First-principles data

LiCaRuGa3 in R3m, +0.75% biaxial strain in the (0001) plane
functional: r²SCAN+SOC
DOS near EF (about ±0.2 eV): 0.586 states/eV per atom
E_strain: 0.891 meV atom⁻¹
direction-averaged in-plane stress σip (positive for tension): 1.065 GPa

HgK2Se in Fm-3m, #225
functional: HSE
V/N: 32.4 Å3/atom

CuNiYSi2 in I-4m2, #119
functional: HSE
DOS near EF (about ±0.2 eV): 0.290 states/eV per atom

BiSc6SbPS3 in C2, #5
functional: GGA-PBEsol
V/N: 19.9 Å3/atom